Simulation summary

Ba_Hf-Ba_Hf in monoclinic hafnium(IV) oxide (defect charge -1, electron spin 1/2, point symmetry ~C1) was studied in r²SCAN on HSE06 geometries (remark: this charge is never the stable one), where its net spin on all the Ba atoms equals 0.02 electrons, its net spin on all the Hf atoms equals -0.02 electrons and its net spin on all the O atoms equals 1.00 electrons.
Within r²SCAN+rVV10, Zr(NMe2)4 adsorbed on α-cristobalite SiO2(101) with 4.9 F per nm² (coverage 0.61 per nm², reacted: split into ZrC6H18N3F (with F from the surface, on O and Si) and C2H6N (on Si), 1 Zr-N bond opened) (remark: not checked against measurements; other products may be lower) is found to have a reactive adsorption energy from the gas (negative if exothermic) of -1.33 eV.